First-principles data

Compound, Symmetry, Case, Method, Remark, Highest optical phonon frequency at Γ [cm^-1]
tetragonal TiRuCN, "I-4m2, no. 119", -, PET-MAD-S 1.6 (machine-learned potential), without LO-TO splitting, 590
Al3BN4, P-43m, at 3 GPa, r2SCAN+D4, without LO-TO splitting, 801
AgInSiSe4, I-4, -, PET-MAD-S 1.6 (machine-learned potential), without LO-TO splitting, 405
rhombohedral magnesium tin tungsten oxide MgSn2WO6, "R3, no. 146", -, DFT-HSE06, doubtful; without LO-TO splitting, 840